compound & system & method & distance between Hf and its 4 nearest P neighbours [angstrom] & spring constant along the Hf–P axis for each of the 4 nearest P atoms [eV/Å²] \\
\hline
GaP & hafnium atom occupying a gallium lattice site, in the q = +1 charge state & DFT-r2SCAN & 2.49 & 9.7 \\